First-principles data

formula; space group; functional; states at the Fermi level per eV per atom of its element (La 5d); states at the Fermi level per eV per atom of its element (La 4f); states at the Fermi level per eV per atom of its element (Pd 4d); states at the Fermi level per eV per atom of its element (Cu 3d); states at the Fermi level per eV per atom of its element (Ge 4s); states at the Fermi level per eV per atom of its element (Ge 4p)
CuGe₄La₂Pd; No. 38; r²SCAN; 0.39; 0.083; 0.24; 0.12; 0.051; 0.26